crystal  symmetry  system  functional  remark  result
Q³ α-cristobalite SiO2(101) surface (4.9 SiOH nm⁻²)  -  band of the wag of SiH2 bonded to two O (mixed with the Si-O stretch of OH bonded to Si; one mode per cell) at the reacting site after the step O-SiH2I* + H2O → O-SiH2(OH)* + HI (earlier: SiH2I2 binds at O-H and loses I as HI), 1.6 nm² cell  rev-vdW-DF2  such values missed their lab check in r2SCAN+rVV10; the product may have lower forms  harmonic wavenumber 902 cm-1
4H-SiC  P63mc  B on C's site next to interstitial C, 4H polytype, charge -1, Cs symmetry, local vibrational mode: the 2nd highest of 3 found about its light atoms  RPBE at r2SCAN's lattice  -  harmonic wavenumber 1047 cm-1
ordered Hf0.5Zr0.5O2  Pc, monoclinic  Al-H pair (Al_Zr–H_i), polar orthorhombic phase, Hf and Zr in alternate (001) planes, charge -2, C1 symmetry, local vibrational mode: the highest of 3  PBEsol at r2SCAN's lattice  -  harmonic wavenumber (96-site cell, one k-point) 1436 cm-1
(2×1)-reconstructed Si(100) surface with each dimer atom capped by a single H  -  band of the skeletal bend at N bonded to two C and Si (mixed with the motion of the slab's own bonds; one mode per cell) at the reacting site after the step Si-H* + Hf(NEtMe)4 → Si-NEtMe* + HfH(NEtMe)3, 1.2 nm² cell  rev-vdW-DF2  the product may have lower forms; less sure, as it couples to atoms that were held  harmonic wavenumber 426 cm-1
gaseous OsH2⁺  -  quartet, cation of: osmium dihydride  ωB97X-D3(BJ)  -  harmonic wavenumber (mode 1 of 3 in ascending order) 684 cm-1; harmonic wavenumber (mode 2 of 3 in ascending order) 2214 cm-1; harmonic wavenumber (mode 3 of 3 in ascending order) 2281 cm-1
hydroxylated α-Al2O3(0001), with 15.3 bridging OH per nm²  -  band of the scissor of SiH2 bonded to Cl and O (mixed with the wag of SiH2 bonded to Cl and O; one mode per cell) at the reacting site after the step O-H* + SiH2Cl2 → O-SiH2Cl* + HCl, 1.4 nm² cell  GGA-PBEsol  such values missed their lab check in r2SCAN+rVV10; the product may have lower forms  harmonic wavenumber 982 cm-1
hexagonal GaN  -  F in an interstitial position, charge -1, C3v symmetry, local vibrational mode: the 3rd highest of 4 found about its light atoms, 2-fold degenerate, in a phonon gap  HSE06 at r2SCAN's lattice  its lab check passed, but had no case like this; further local modes may be missing  harmonic wavenumber 402 cm-1
gaseous RhHF2  -  name: difluorohydridorhodium  ωB97X-D3(BJ)  -  harmonic wavenumber (mode 1 of 6 in ascending order) 156 cm-1; harmonic wavenumber (mode 2 of 6 in ascending order) 192 cm-1; harmonic wavenumber (mode 3 of 6 in ascending order) 584 cm-1; harmonic wavenumber (mode 4 of 6 in ascending order) 680 cm-1; harmonic wavenumber (mode 5 of 6 in ascending order) 718 cm-1; harmonic wavenumber (mode 6 of 6 in ascending order) 2246 cm-1
hexagonal La2O3  P-3m1, trigonal  H-H pair (H_i–H_i), charge +2, at a 4-fold site of O, C1 but nearly Cs symmetry, local vibrational mode: the 6th highest of 6, shared by the defect's H and H  r²SCAN  -  harmonic wavenumber 964 cm-1; harmonic wavenumber (D in place of H at both of the defect's H) 690 cm-1
β-Si3N4  -  C-H pair (C_Si–H_i), charge -1, Cs symmetry, local vibrational mode: the 2nd highest of 4 found about its light atoms, a bend or wag of H across its bond to C  PBEsol at r2SCAN's lattice  the defect has a further local mode, which wasn't calculated  harmonic wavenumber 1359 cm-1
Ge(100)-(2×1), with one OH and one H on each dimer, and every OH on the same side of the row  -  band of the symmetric Si-C stretch of CH3 bonded to Si (one mode per cell) at the reacting site after the step O-H* + SiMe3(NMe2) → O-SiMe3* + HNMe2, 1.3 nm² cell  rev-vdW-DF2  the product may have lower forms  harmonic wavenumber 611 cm-1
clean Ru(0001)  -  band of the wag of NH2 bonded to N and Ru (one mode per cell) at the reacting site after the step N2H4 → NHNH2* + H* (N2H4 dissociates at a bond to H), 1.0 nm² cell  GGA-PBEsol  such values missed their lab check in r2SCAN+rVV10; the product may have lower forms  harmonic wavenumber 1021 cm-1